{"compound": "H-free amorphous silicon oxycarbide with 9 at.% C (Si42C10O64 model)", "system": "one CH4 molecule", "method": "r2SCAN on r2SCAN+rVV10 geometries", "remark": "not checked against measurements; the glass is a bond-switching model", "median permeation barrier over 5 cells (highest point on the lowest-barrier path through the glass, relative to the free gas) [eV]": 1.44, "energy barrier for diffusion along the easiest path through the glass (highest point minus lowest-energy site, median of 5 supercells) [eV]": 1.54}
{"compound": "aqueous [Hg(C2H7NO)(H2O)3]²⁺", "system": "roughly trigonal bipyramidal, singlet, ligand bound by 1 alcohol OH and 1 amine N, protonated at coordinated alcohol O; ligand, in any protonation state: ethanolamine", "method": "B3LYP-D4/C-PCM with no outer waters", "highest harmonic vibrational frequency [cm-1]": 3814}
{"compound": "N occupying the oxygen site in a-InGaZnO4", "system": "oxygen site, original nearest neighbors: Ga 1.82 Å, In 2.10 Å, In 2.11 Å", "method": "DD-PBE0", "remark": "a learned potential made the glass; not checked against measurements, and a related check on crystals missed; a single hole may be bound too weakly; one site in one model", "effective correlation energy U [eV]": 1.23}
{"compound": "amorphous Si3N4, surface groups: 4.3 NH2/nm² + 4.3 NH/nm²", "system": "reaction [CH3O3S]* + Mo(CO)6 → [CH3O3S]Mo(CO)5* + CO at a full inhibitor layer of methanesulfonic acid (bound by MeSO3H + NH2* → CH3SO3* + NH3; 3.4 per nm²), less one molecule per cell,, 1.16 nm² supercell, gas pressure 10 Pa", "method": "transition-state theory on r2SCAN+rVV10", "remark": "not checked against measurements; its edge-sharing tetrahedra may be unusually reactive; one patch of a glass that a learned potential made; the slab has a lower form; with estimated vibrations", "common logarithm of the net per-site reaction rate in s⁻¹ at 150 °C, competition from other reactions ignored": -11.4, "common logarithm of the net per-site reaction rate in s⁻¹ at 250 °C, competition from other reactions ignored": -9.2, "common logarithm of the net per-site reaction rate in s⁻¹ at 350 °C, competition from other reactions ignored": -7.6}
{"compound": "Si4O5N2 (amorphous)", "system": "one Ne atom", "method": "r2SCAN on r2SCAN+rVV10 geometries", "remark": "not checked against measurements; a learned potential made the glass; in some cells the top is approximate, as no saddle converged, or the barrier is only a lower bound for its path", "median permeation barrier over 5 cells (highest point on the lowest-barrier path through the glass, relative to the free gas) [eV]": 0.78, "energy barrier for diffusion along the easiest path through the glass (highest point minus lowest-energy site, median of 5 supercells) [eV]": 0.84}
{"compound": "clean molybdenum (110) surface", "system": "bis(ethylcyclopentadienyl)ruthenium adsorbed on a full inhibitor layer of butanethiol (bound by BuSH → C4H9S* + ½ H2; 5.9 per nm²), 1.54 nm² supercell, gas pressure 10 Pa", "method": "transition-state theory on rev-vdW-DF2//r2SCAN+rVV10", "remark": "not checked against measurements; with estimated vibrations", "log10 θ_mol,eq (fractional, non-reactive) at 250 °C": -11.0}
{"compound": "chlorinated (-111) surface of monoclinic HfO2, with 2.3 terminal and 6.9 bridging Cl per nm²", "system": "etch step *HfCl2 + *O + HF(g) + HF(g) → *HfCl2-F + *O-H + HF(g) (HF splitting its H-F bond over HfCl2 and O, with a second HF as the proton's relay), at a site where one Hf atom starts bonded to O at 1.98, O at 2.03, O at 2.06, O at 2.17, O at 2.31, Cl at 2.42, Cl at 2.73 Å, 1.31 nm² cell", "method": "RPBE//r2SCAN+rVV10", "remark": "not checked against measurements; a higher saddle may lie on the way; includes the strain of a crowded layer", "intrinsic activation energy (relative to the adsorbed reactant) [eV]": 2.17, "transition state energy with respect to the separated reactants [eV]": 1.93, "activation energy of the reverse reaction, measured from the adsorbed products [eV]": 0.73}
{"compound": "gaseous ScCp3", "system": "10 Pa in 100 Pa of N2", "method": "unimolecular rate theory on ωB97M-V//PBE0-D3(BJ)", "remark": "this method missed its lab check on main-group rates", "log10 of the upper limit to the total single-step unimolecular decomposition rate in s⁻¹ at 100 °C": -19.3, "log10 of the upper limit to the total single-step unimolecular decomposition rate in s⁻¹ at 200 °C": -10.7, "log10 of the upper limit to the total single-step unimolecular decomposition rate in s⁻¹ at 300 °C": -5.1, "log10 of the upper limit to the total single-step unimolecular decomposition rate in s⁻¹ at 400 °C": -1.2, "temperature for an upper-limit total one-step unimolecular decomposition rate of 0.01 s⁻¹ [°C]": 375}
{"compound": "Ru substituting for Al at the Σ7 (321)[-111] symmetric tilt grain boundary in CsCl-type RuAl", "system": "antisite coverage of 1 atom per 1.00 nm²", "method": "RPBE", "remark": "not checked against measurements", "Rice-Wang strengthening energy per antisite atom (positive = strengthening, negative = embrittling), antisite atom remaining in its as-cleaved surface site [eV]": 0.37}
{"compound": "P_Al at the Σ5 (310)[001] STGB of CsCl-type IrAl", "system": "1 solute atom per 0.85 nm²", "method": "r²SCAN", "remark": "not checked against measurements", "Rice-Wang change in work of separation per solute atom, solute at its most stable site on either fracture surface (negative if embrittling) [eV]": -1.48, "change in work of separation per area, solute in the most favourable surface site on either side of the fracture [J m⁻²]": -0.28, "free surface segregation energy E_seg (bulk IrAl substitutional reference, solute in its lowest-energy site on either fracture surface, exothermic negative) [eV]": -3.78}
{"compound": "a-Ga2O3", "system": "Ga atom (neighbours O at 1.87, 1.91, 1.91 and 2.00 Å; H at 1.74 Å; nearest metal Ga at 2.86 Å; 1.74 Å from the defect) at an O vacancy holding one H (charge +1; as H on metal; the missing O was bonded to 3 Ga; nearest metals Ga at 1.8 Å, Ga at 1.9 Å, Ga at 2.4 Å, Ga at 3.3 Å and Ga at 3.6 Å)", "method": "HSE06 on r2SCAN geometries", "remark": "such values missed their lab check; a learned potential made the glass; the sign means little, as η is near 1", "gallium-71 quadrupolar coupling C_Q [MHz]": 17.4, "η (EFG)": 0.90}
{"compound": "theta-alumina", "space_group": "C2/m, #12", "system": "F_i diffusion, path: the lowest for long-range travel along one line, charge -1", "method": "r²SCAN", "remark": "not checked against measurements", "lowest eigenvalue of the saddle-point elastic dipole tensor relative to the orientation-averaged ground state (positive for lattice expansion) [eV]": -12.2, "intermediate principal value of the saddle-point elastic dipole tensor relative to the orientation-averaged ground state (positive = expansive) [eV]": 0.0, "largest principal value of the saddle-point elastic dipole tensor relative to the orientationally averaged ground-state dipole tensor (positive for lattice expansion) [eV]": 5.1}
{"compound": "gas-phase dissociative ionization e⁻ + Ir(dmae)2 → Ir(dmae)⁺ + dmae + 2 e⁻", "system": "dmae: 2-dimethylaminoethoxo", "method": "B2GP-PLYP-D3(BJ)//ωB97X-D3(BJ)", "remark": "not checked against measurements", "thermochemical threshold at 0 K [eV]": 12.05}
{"compound": "clean ruthenium (0001) surface", "system": "AlCl3 adsorbed on a full inhibitor layer of (dimethylamino)trimethylsilane (bound by SiMe3(NMe2) → SiC5H14N* + ½ H2; 1.9 per nm²), 1.57 nm² supercell", "method": "transition-state theory on optB88-vdW//r2SCAN+rVV10", "remark": "not checked against measurements; the inhibitors move aside, over an unknown barrier; with estimated vibrations", "Arrhenius desorption activation energy of the intact molecule at 250 °C [eV]": 1.37, "log10 of the first-order rate constant for molecular desorption in s⁻¹ at 150 °C": 0.1, "log10 of the first-order rate constant for molecular desorption in s⁻¹ at 250 °C": 3.3, "log10 of the first-order rate constant for molecular desorption in s⁻¹ at 350 °C": 5.4}
{"compound": "one Au atom on free-standing monolayer 1T-TiS2 with two S vacancies, one in each face and as close as they can be", "method": "r2SCAN+rVV10", "remark": "not checked against measurements; the empty opening is metastable; leaving the opening costs more", "cross-layer diffusion barrier starting at the landing site [eV]": 1.41}
{"compound": "amorphous Ga-Zn oxide (Ga:Zn = 1:1)", "system": "Ga atom (bonded to 4 O; 3.56 Å from the defect) at interstitial H (charge -1; as H on metal; nearest metals Ga at 1.6 Å, Ga at 2.2 Å, Ga at 3.0 Å, Zn at 3.1 Å and Zn at 3.3 Å)", "method": "r²SCAN", "remark": "not checked against measurements; a learned potential made the glass; usually not the lowest form at this charge; without the cell's charged background, about 0.2 eV higher per unit of positive charge; with the core hole its sign may differ", "initial-state Ga 1s binding energy relative to the average for gallium in the defect-free film [eV]": 0.13, "initial-state ΔBE(Ga 1s) vs. the same atom without the defect [eV]": -0.02}